First-principles data

CaBi2O6 (P-31m) | HSE | calculated band gap 2.65 eV